Calculated properties

Ge4Si3C in Pm, -1.2% biaxial strain in the (100) plane | SG4 | density of states within about 0.2 eV of the Fermi level 0.177 states/eV per atom | energy relative to the unstrained cell 3.106 meV/atom | mean in-plane stress, positive in tension -2.156 GPa
Pb3CdSnTe5 in R3m | PET-OMAD-S (machine-learned potential) | shear modulus (Hill average) 16.74 GPa | Young's modulus (Hill average) 44.27 GPa | elastic constant C11 61.33 GPa | elastic constant C12 29.33 GPa | elastic constant C13 34.42 GPa | elastic constant C33 54.57 GPa